DFT results

[DFT-HSE06] Ga-on-As substitution close to the Al2O3/In0.5Ga0.5As(110) heterointerface, 0.7 Å into the In0.5Ga0.5As from interface 1, the upper (110) face of In0.5Ga0.5As against Al2O3, at a site bonded to 1 Al + 2 Ga + 1 In (remark: one site in one model; shallow levels aren't counted; includes a wider rearrangement of the stack): equilibrium charge state with E_F = E_VBM of In0.5Ga0.5As = 1 e, stable charge state for the Fermi level at the In0.5Ga0.5As conduction band minimum = 0.00 e